DFT results

r2SCAN run on low-density a-InGaZnO4 (ρ = 4.75 g/cm³), In atom (neighbours O at 2.05, 2.09, 2.13 and 2.14 Å; nearest metal Ga at 3.24 Å; 2.21 Å from the defect) at an O vacancy (charge +1; the missing O was bonded to 1 In and 2 Ga; nearest metals Ga at 1.9 Å, In at 2.2 Å, Ga at 2.6 Å, Zn at 3.2 Å and Zn at 3.3 Å) (remark: a learned potential made the glass; this form is never the stable one in HSE06) finished: s contribution to the local spin moment in the PAW sphere = 0.033 electrons, α minus β p-electron population in the atom's PAW sphere = 0.026 electrons, d-orbital spin population in the atom's PAW sphere = 0.009 electrons